Simulation summary

bare (111)-oriented platinum surface, surface Pt atom (bonded to 9 Pt, and to F of the adsorbate; 0.1 Å above the adsorbate-free surface's top heavy atom; one of 2 alike) beside reacted NF3 (split into FN (on Pt) and 2 × F (on Pt)), coverage 0.94 per nm²; r2SCAN+rVV10 (remark: other products may be lower); shortest Pt–Pt bond: 2.73 Å; maximum bond distance r_max(Pt–Pt): 2.85 Å; Pt(surface)-F(adsorbate) bond distance: 1.95 Å